First-principles data

## YNiHf2N4 [Cmcm]
HSE06 results
calculated least direct gap: 0.68 eV

## AgZn2AlSe4 [I-42m]
r2SCAN results
field gradient Vzz (Ag): 2.50 ×10²¹ V/m²
field gradient's asymmetry (Ag): 0.00
field gradient Vzz (Zn): 1.07 ×10²¹ V/m²
field gradient's asymmetry (Zn): 0.00
quadrupole coupling size (Zn): 3.15 MHz
highest NQR line (Zn): 0.944 MHz

## Pd4Au3Zn2 [C2/m]
r2SCAN results
elastic constant (C11): 215 GPa
elastic constant (C12): 155 GPa
elastic constant (C13): 122 GPa
elastic constant (C22): 180 GPa
elastic constant (C23): 154 GPa
elastic constant (C33): 193 GPa

## ZrP2S6 [Fdd2]
r²SCAN+rVV10 results
hole mass (along c): 1.6 m_e
hole mass (along a): 2.4 m_e
hole mass (along b): 3.0 m_e